Computed values

Formula & Case & Method & Remark & Result \\
\hline
H-Si(111) surface with each top Si atom singly terminated & etch step (*Si)GeCl3 + H2O(g) → *SiH + GeCl3(OH)(g) (H2O breaking the last Ge-Si back bond), 1.15 nm² supercell & HSE06-D3(BJ)//r2SCAN+rVV10 & not checked against measurements & initial-state adsorption energy Ead (negative for binding) -0.23 eV; ΔE (separated reactants → separated products) 0.83 eV; reaction energy before product desorption (relative to isolated reactants) 0.40 eV; energy required to desorb the volatile reaction product 0.42 eV \\
hydroxylated α-quartz SiO2(0001) with 9.7 geminal silanols per nm² & etch step (*O)2Si(OH)2 + HF(g) → (*O)SiF(OH)2 + *OH (HF breaking the Si-O back bond, with a neighbouring group of the surface as the proton's relay), surface unit cell of 1.44 nm² & RPBE//r2SCAN+rVV10 & not checked against measurements & binding energy of the reactant on the surface before reaction (negative if bound) -0.29 eV; reaction energy referenced to the separated reactants 0.79 eV; E_rxn at the lowest-energy site found, separated reactants → product 0.07 eV \\